w-AlN, pair made of a substitutional Ca impurity at the Al site and a substitutional Y impurity at the Al site, charge +1, spin 1, about Cs symmetry, nucleus: Al with 4 N at 1.85 to 1.90 Å, 1.9 Å from the atom with the most spin, mean of 2 alike by r2SCAN on HSE06 geometries (remark: the isotropic part lacks core polarization) -> ²⁷Al isotropic hyperfine coupling constant -13.1 MHz, ²⁷Al anisotropic hyperfine constant b (A∥ = a + 2b) 0.25 MHz